DFT results

According to DFT-r2SCAN, Ba$_3$Co(CN)$_3$ (P6$_3$/m, No. 176) (300 K) has a percent 4-phonon contribution to τ⁻¹ of heat-carrying phonons of 10 and a 100 × κ$_C$/(κ$_P$ + κ$_C$) of 4. According to DFT-r2SCAN, RbBe$_2$F$_5$ (C2, No. 5) (300 K) has a percent 4-phonon contribution to τ⁻¹ of heat-carrying phonons of 16 and a 100 × κ$_C$/(κ$_P$ + κ$_C$) of 17. At the DFT-r2SCAN level, La$_3$Ga$_5$O$_{12}$ (lanthanum gallium garnet) (Ia$\bar{3}$d, No. 230) (300 K) shows a percent 4-phonon contribution to τ⁻¹ of heat-carrying phonons of 3 and a 100 × κ$_C$/(κ$_P$ + κ$_C$) of 11. At the r2SCAN+U level, Co(VO)$_2$(PO$_4$)$_2$·4H$_2$O (P$\bar{1}$, No. 2) (300 K) shows a percent 4-phonon contribution to τ⁻¹ of heat-carrying phonons of 13 and a 100 × κ$_C$/(κ$_P$ + κ$_C$) of 13. According to DFT-r2SCAN, MgCN2 (I-42d) (at 300 K) has a percent 4-phonon contribution to τ⁻¹ of heat-carrying phonons of 6 and a 100 × κ$_C$/(κ$_P$ + κ$_C$) of 9.